An O atom (bonded to 1 In and 3 Zn; to 1 In and 2 Zn without the defect; 3.33 Å from the defect) at an O vacancy holding two H (charge +2; as one H on metal and a hydroxyl; the missing O was bonded to 2 In and 2 Zn; nearest metals Zn at 1.9 Å, Zn at 2.0 Å, In at 2.3 Å, In at 2.7 Å and Ga at 3.5 Å) in amorphous InGaZnO4 of low density (5.24 g/cm³) was studied in r2SCAN meta-GGA (remark: not checked against measurements; a learned potential made the glass; without the cell's charged background, about 0.2 eV higher per unit of positive charge; with the core hole its sign may differ), where its initial-state contribution to the O 1s binding energy shift from the average over O atoms in the defect-free film equals 0.39 eV and its initial-state ΔBE(O 1s) vs. the same atom without the defect equals 1.14 eV.

the gas-phase electron-impact dissociative ionization AsHI + e⁻ → I⁺ + AsH + 2e⁻ was studied in B2GP-PLYP-D3(BJ)//ωB97X-D3(BJ) (remark: not checked against measurements), where its thermochemical threshold at 0 K equals 12.31 eV.